With ωB97M-V//ωB97X-D3(BJ), we obtain for the polar dissociation of an isolated Pt(O2CH)2 molecule to Pt(O2CH)⁺ and O2CH⁻ by electron impact (remark: not checked against measurements) a thermochemical onset at 0 K of 9.70 eV.

Calculations on hydrogen outdiffusion at the iridium (111) surface (H areal density 1.7 nm⁻², initial state: most stable site 2.15–4.3 Å deep, final state: most stable subsurface site ≤ 2.15 Å deep, no tunneling) with RPBE + harmonic transition-state theory on rescaled rev-vdW-DF2 geometries and vibrations yield a log₁₀(k/s⁻¹) at 200 °C of 7.1, a log₁₀(k/s⁻¹) at 300 °C of 8.1 and a log₁₀(k/s⁻¹) at 400 °C of 8.8.

Calculations on gaseous Pt(O2CH)⁺ (singlet, cation of: (formato)platinum) with ωB97X-D3(BJ) yield a ZPVE of 0.652 eV, a lowest vibrational frequency in the harmonic approximation of 355 cm-1 and a maximum harmonic wavenumber ν̃_max of 3194 cm-1.

With HSE06 + Boltzmann transport with a constant mean free path, we obtain for LaPd2Ge2 in I4/mmm (r2SCAN structure) (remark: the same calculation in r2SCAN missed its lab check) an ordinary R_H at 295 K (H ∥ a, low-field limit, negative if electron-like) of 1.98 ×10⁻¹⁰ m³/C, a weak-field ordinary Hall constant at 295 K for a c-axis field (positive if hole-like) of -1.38 ×10⁻¹⁰ m³/C and a low-field ordinary Hall constant at 295 K, averaged over field directions (positive if hole-like) of 0.859 ×10⁻¹⁰ m³/C.

Calculations on Sb adatom on free-standing graphene with a H-passivated six-atom pore (one ring missing), one H on each of the 6 rim atoms with HSE06+rVV10 on r²SCAN+rVV10 geometries (remark: the same calculation in r2SCAN+rVV10 missed its lab check) yield an E_ads at the most favorable site, referenced to the isolated atom, positive for binding of 0.25 eV, a penetration transition-state energy vs. free atom of 1.37 eV, a lowest-energy-site energy with respect to an adatom on the pristine monolayer of -0.06 eV and an energy of the penetration transition state referenced to the adatom on the pristine sheet of 1.56 eV.

With RPBE//rev-vdW-DF2, we obtain for the reaction SiBr3CH3* → SiBr2CH3* + Br* on Si-terminated C49-TiSi2(021) (axes a < c < b) (remark: the reactant is unbound in this method, so this means little) an activation energy from the adsorbed reactant of 0.85 eV.

With PBEsol ΔSCF on r²SCAN+rVV10 geometries, we obtain for a C atom (in C2H6Al; bonded to 3 H and Al) of reacted AlMe3 (split into C2H6Al (on O and Ru) and CH3 (on Ru)) on O(2×2)/Ru(0001) surface with hcp-site O at 1/4 ML coverage (surface concentration Γ = 0.99 nm⁻²) (remark: not checked against measurements; other products may be lower) a C 1s XPS chemical shift vs. gas-phase Al(CH3)3 (its C bonded to 3 H and Al), corrected by adding the work function of the surface without the adsorbate of -0.71 eV.

Calculations on a Cu dopant on a Ga site in cubic GaP (defect charge -2, concentration 1e20 cm⁻³, carrier-phonon scattering not included) with PBEsol (partly with r²SCAN force constants) + T-matrix and Boltzmann transport (remark: the same calculation in r2SCAN missed its lab check on dopants that give free carriers; the defect's scattering is probably a little low; the change in the bonds probably reaches beyond the atoms calculated) yield an average rate of phonon scattering by defects at 0.5 THz of 0.0036 ns⁻¹, an average rate of phonon scattering by defects at 1 THz of 0.061 ns⁻¹, an average rate of phonon scattering by defects at 1.5 THz of 0.40 ns⁻¹, an average rate of phonon scattering by defects at 2 THz of 2.0 ns⁻¹ and an average rate of phonon scattering by defects at 3 THz of 15 ns⁻¹.

With r²SCAN + T-matrix and Boltzmann transport, we obtain for a P dopant on a Si site in β-Si3N4 (direction-averaged, q = +1, n_def = 1e20 cm⁻³, carrier-phonon scattering not included) (remark: this method missed its lab check on dopants that give free carriers; the defect's scattering is probably a little low; this method makes the pure crystal's conductivity far too high) a LTC at room temperature with the defect modelled solely by changes in interatomic force constants of 187 W/(m K).

With optB86b-vdW, we obtain for a 5-layer stack of WSe2 in AbA CaC BcB AbA BaB stacking (sites lettered from the bottom, anions in capitals) (remark: not checked against measurements) an out-of-plane distance between the interfacial atomic planes of layers 1 and 2 from the bottom of 3.198 Å, an out-of-plane distance between the interfacial atomic planes of layers 2 and 3 from the bottom of 3.197 Å, an out-of-plane distance between the interfacial atomic planes of layers 3 and 4 from the bottom of 3.198 Å and an out-of-plane distance between the interfacial atomic planes of layers 4 and 5 from the bottom of 3.188 Å.

Calculations on a Cl atom (in AlCl2; bonded to Al; Cl-Al 2.13 Å) of reacted AlCl3 (split into AlCl2F (with F from the slab, on F) and Cl (on Si)) on Si(100)-(2×1), with one F on each dimer atom (coverage 0.85 per nm²) with PBEsol ΔSCF on r²SCAN+rVV10 geometries (remark: not checked against measurements; other products may be lower) yield a Cl 2p3/2 CLS vs. Al-bonded Cl in gas-phase AlCl3 of -1.59 eV.

Calculations on GaMe3 adsorbed on bare NiSi(010), in the setting Pnma, whose b is the shortest axis (intact molecule, surface coverage 0.89 nm^-2) with r²SCAN+rVV10 (remark: the thin slab distorts; the surface is metastable, as it has a lower form; at best metastable, as a reacted form is lower in r2SCAN+rVV10) yield a q_ads (Bader, net) of -0.09 e and a ΔΦ_ads of -0.29 eV.